- Sr2MgPbS4 (P2/m): mBEEF atomic volume 25.2 Å^3/atom
- CaAg2Sn (#123): r2SCAN meta-GGA atomic volume 22.2 Å^3/atom